First-principles data

| Crystal | Symmetry | Functional | γ_surf [J m-2] |
|---|---|---|---|
| Hf2Pd(107) | No. 139 | r2SCAN meta-GGA | 1.9 |
| wurtzite-stannite Cu2HgSiS4(110) | - | r²SCAN+rVV10 | 0.4 |